| Crystal | Space group | System | Functional | Formation energy E_f [eV] |
|---|---|---|---|---|
| Ba2Pt5Ga4 | Fmmm | neutral V_Pt (site 2 of 3), 33-atom cell, chemical potentials of the pure elements | GGA-PBEsol | 1.7 |